First-principles data

Task: estimate the r2SCAN result for a Ga atom (bonded to 4 O; 3.58 Å from the defect) at an O vacancy holding one H (charge +1; as H on metal; the missing O was bonded to 1 In, 1 Ga and 1 Zn; nearest metals Ga at 2.0 Å, In at 2.1 Å, Zn at 2.7 Å, In at 3.1 Å and Ga at 3.4 Å) in amorphous InGaZnO4 (cooled at 270 K/ps) (remark: such values missed their lab check; a learned potential made the glass).
Answer: nuclear quadrupole coupling constant C_Q of ⁷¹Ga 11.9 MHz and asymmetry parameter of the nuclear quadrupole interaction 0.70